1. hexagonal LaAlSe3 in No. 194: LDA (remark: doubtful: it includes the strain energy of another functional's geometry) E_form -1.27 eV per atom